[optB88-vdW] Ni3In in P63/mmc, (0001) surface, 8.3 Å film (remark: doubtful: it includes the strain energy of another functional's geometry): surface energy per unit area = 1.7 J/m^2
[PBEsol] KHS (potassium hydrosulfide) in R3m, (11-20)-oriented surface, thickness t = 4.9 Å: surface energy per unit area = 0.2 J/m^2
[HSEsol] AuGa in P63/mmc, (11-20) surface, 9.6 Å film (remark: doubtful: it includes the strain energy of another functional's geometry): surface energy per unit area = 1.0 J/m^2
[optB88-vdW] GeLaNNi in P4/nmm, (100)-oriented surface, thickness t = 3.8 Å (remark: doubtful: it includes the strain energy of another functional's geometry): surface energy per unit area = 1.3 J/m^2
[r2SCAN+D3(BJ)-ATM] Al2Ga3P5 in Imm2, (100)-oriented surface, thickness t = 5.8 Å (remark: doubtful: it includes the strain energy of another functional's geometry): surface energy per unit area = 1.1 J/m^2
[WC] Al2O6PbZr in P-3m1, (11-20)-oriented surface, thickness t = 5.2 Å (remark: doubtful: it includes the strain energy of another functional's geometry): surface energy per unit area = 0.9 J/m^2
[PBEsol] CrB-type GaLa, (100)-oriented surface, thickness t = 4.5 Å: surface energy per unit area = 1.1 J/m^2
[PET-OMat-S (machine-learned potential)] YbVO4 in I41/amd, (100) surface, 7.0 Å film: surface energy per unit area = 0.5 J/m^2
[rMS-RPBEl] MoNbO4 in I-4m2, (100)-oriented surface, thickness t = 6.0 Å (remark: doubtful: it includes the strain energy of another functional's geometry): surface energy per unit area = 1.0 J/m^2
[MACE-MPA-0 (machine-learned potential)] CoPt2 in P-62m, (10-10)-oriented surface, thickness t = 6.3 Å: surface energy per unit area = 1.8 J/m^2
[LDA+U] CaZrV2O8 in I-4m2, (100) surface, 10.5 Å film (remark: doubtful: it includes the strain energy of another functional's geometry): surface energy per unit area = 0.7 J/m^2
[r2SCAN+rVV10] MoCoGa in F-43m, (110) surface, 9.8 Å film: surface energy per unit area = 3.0 J/m^2
[HSE06] Ir2Rh in P-3m1, (10-11)-oriented surface, thickness t = 11.0 Å (remark: doubtful: it includes the strain energy of another functional's geometry): surface energy per unit area = 3.2 J/m^2
[HSE06] Mn4Co3Ni in P4/mmm, (110) surface, 6.0 Å film (remark: doubtful: it includes the strain energy of another functional's geometry): surface energy per unit area = 1.4 J/m^2
[r2SCAN+D3(BJ)-ATM] F6OsRb2 in Fm-3m, (110)-oriented surface, thickness t = 12.2 Å (remark: doubtful: the cells may be in different spin or electronic states, so their differences needn't come from the stated change): surface energy per unit area = 0.1 J/m^2
[r²SCAN] Sc4O in Cmce, (110) surface, 8.4 Å film (remark: doubtful: it includes the strain energy of another functional's geometry): surface energy per unit area = 1.6 J/m^2
[EAM (force field)] Fe4Ni5Pd4 in I4/m, (100)-oriented surface, thickness t = 14.0 Å: surface energy per unit area = 1.7 J/m^2
[r2SCAN+SOC] Au2Ga2LaZn in P-3m1, (10-10)-oriented surface, thickness t = 11.4 Å: surface energy per unit area = 1.2 J/m^2
[MS1] Al5Co4Nb in P4/mmm, (110)-oriented surface, thickness t = 4.0 Å (remark: doubtful: it includes the strain energy of another functional's geometry): surface energy per unit area = 2.4 J/m^2
[r²SCAN] CuLaPdSn2 in P4/nmm, (100)-oriented surface, thickness t = 4.5 Å: surface energy per unit area = 1.0 J/m^2
[LDA] CuSeY2 in Cmcm, (100)-oriented surface, thickness t = 7.7 Å (remark: doubtful: it includes the strain energy of another functional's geometry): surface energy per unit area = 1.4 J/m^2
[PBEsol] Ag7Al in I4/mmm, (100) surface, 8.1 Å film: surface energy per unit area = 1.2 J/m^2
[PBEsol] CuAl2-type iron digermanide, (100)-oriented surface, thickness t = 8.7 Å: surface energy per unit area = 1.6 J/m^2
[HSE06] Nb4SnC2P in P-6m2, (11-20) surface, 6.5 Å film (remark: doubtful: it includes the strain energy of another functional's geometry): surface energy per unit area = 2.4 J/m^2
[r2SCAN+D3(BJ)+SOC] PoTi in P6_3/mmc, (11-20)-oriented surface, thickness t = 3.7 Å (remark: doubtful: it includes the strain energy of another functional's geometry): surface energy per unit area = 0.6 J/m^2
[PBEsol+SOC] Gd2O2Te (gadolinium oxytelluride) in I4/mmm, (101)-oriented surface, thickness t = 3.7 Å: surface energy per unit area = 0.8 J/m^2
[PBEsol] Cs2H6Si in P-3m1, (11-20)-oriented surface, thickness t = 5.7 Å: surface energy per unit area = 0.3 J/m^2
[HSE06] La2In in Pnma, (001) surface, 19.5 Å film (remark: doubtful: it includes the strain energy of another functional's geometry): surface energy per unit area = 0.9 J/m^2
[r²SCAN] Ge2NiPt in P2_1/m, (010)-oriented surface, thickness t = 5.4 Å: surface energy per unit area = 1.4 J/m^2
[PBEsol] Al2Au2Y in I4/mmm, (100)-oriented surface, thickness t = 4.1 Å: surface energy per unit area = 1.5 J/m^2
[BLYP] HfN4Ti2Zr in R-3m, (11-20)-oriented surface, thickness t = 6.2 Å (remark: doubtful: it includes the strain energy of another functional's geometry): surface energy per unit area = 2.3 J/m^2
[r²SCAN] RbNiBr3 (rubidium nickel tribromide) in P6_3/mmc, (11-20)-oriented surface, thickness t = 7.2 Å (remark: not the ground state): surface energy per unit area = 0.2 J/m^2